Simulation summary

r²SCAN on r²SCAN+rVV10 geometries run on adsorbate-free Co(0001), surface Co atom (bonded to 9 Co, and to N of the adsorbate; 0.2 Å above the adsorbate-free surface's top heavy atom) beside reacted N2O (split into N2 (on Co) and O (on Co)), surface coverage 1.19 nm⁻² (remark: other products may be lower) finished: Co Bader charge (ground state) = 0.14 e, net Bader charge of the core-ionized cobalt atom, core-hole charge included = 0.05 e, ground-state μ_spin(Co) = 1.56 μ_B, Co local spin moment in the core-ionized state = 0.42 μ_B